B2V3(100) surface [P4/mbm], terminated by V over B; r2SCAN; work function 4.09 eV
CuInMgTe3 [Cm], Sn-on-In substitution (Sn_In); r²SCAN+rVV10 with HSE06 band edges; ZPL (h⁺ capture at q = 0) 0.84 eV; structural relaxation energy after a defect of charge 0 captures a hole 0.20 eV; mean phonon energy Eph for capture of a hole by the 0 charge state 16 meV; lower-bound estimate of the Huang–Rhys parameter S for hole trapping in charge state 0 12.1; classical barrier height Eb for nonradiative h⁺ capture at q = 0 0.51 eV; luminescence band maximum for radiative capture of a hole by the defect with charge 0 0.64 eV
4H-CSi, Cl-Sc pair (Cl_C–Sc_Si); HSE06; M_tot (q = +2) 0 μ_B; M_tot (q = +1) 1 μ_B; M_tot (q = 0) 0 μ_B; M_tot (q = -1) 1 μ_B; M_tot (q = -2) 0 μ_B
Cs2Na3TlO4 [P21/c], (001) surface, ending in Na over Na and O, from the bulk band edges; r2SCAN; valence band maximum below the vacuum level 3.34 eV